DFT results

Within r²SCAN+rVV10, monoclinic WTa3SeTe7 (space group Pm, #6) is found to have an average nearest-neighbor distance at the 8-coordinate Ta site of 2.853 Å.